Calculated properties

We ran r2SCAN+D3(BJ) on GaFeI6 (Cm, No. 8) (at 0.5 GPa) and found that its net magnetic moment is 0.6 μB/atom.

We ran PBEsol on Ag12MoCr2 (I4/m, No. 87) and found that its net magnetic moment is 0.5 μB/atom.